Calculated properties

Zn2PBr [R3m], sheet, 3 layers
functional: PBE+rVV10L
work function φ: 4.1 eV

L11 NiCu [R-3m], (10-10) surface, 4.3 Å film
functional: optB88-vdW
work function φ: 5.0 eV

(100)-oriented O4TiV surface [No. 113], 9.1 Å film
functional: PBEsol
remark: doubtful
work function φ: 5.6 eV

(010)-oriented ordered Zr0.5Ti0.5Si0.5Ge0.5 surface [No. 11], 3.7 Å film
functional: PBE
work function φ: 3.7 eV

Ti2NbN3 [I4/mmm], (001) surface, 19.4 Å film
functional: PBEsol
work function φ: 3.2 eV

(100)-oriented PdPtSi2 surface [No. 31], 5.3 Å film
functional: PBE
work function φ: 4.7 eV

(001)-oriented BaSi surface [No. 63], 4.1 Å film
functional: LDA
work function φ: 1.9 eV

(110)-oriented AgAsIP surface [No. 25], 8.2 Å film
functional: r2SCAN
work function φ: 5.3 eV

(001)-oriented Ni2PdSb4 surface [No. 12], 15.9 Å film
functional: PBEsol
work function φ: 4.6 eV

(010)-oriented B27 SiTi surface, 5.4 Å film
functional: LDA
work function φ: 4.3 eV

TaGe2, (0001) film, about 9 Å thick, with Al for the outermost Ge
functional: PBE
work function φ: 4.2 eV

Ag, (0001) film, about 7 Å thick
functional: PBE
work function φ: 4.5 eV

FLi2O2V, film with its surfaces parallel to the (100) planes, about 9 Å thick (on the ordered crystal's own axes)
functional: r2SCAN
work function φ: 3.0 eV

GeSb2Se2Te2 [No. 160], free-standing 2D crystal, 2 layers
functional: MS2
remark: doubtful
work function φ: 4.1 eV

(001)-oriented gamma-CuTi surface [No. 129], 11.8 Å film
functional: BLYP
work function φ: 3.8 eV

(10-10)-oriented FeMnTe2 surface [No. 164], 3.5 Å film
functional: AM05
work function φ: 4.4 eV